[HSE06] fluorite CaF₂, vanadium-on-Ca substitution: distance from the V atom to its nearest neighbour, F (charge -1) = 2.08 Å, displacement of the V atom from the lattice site (charge -1) = 1.02 Å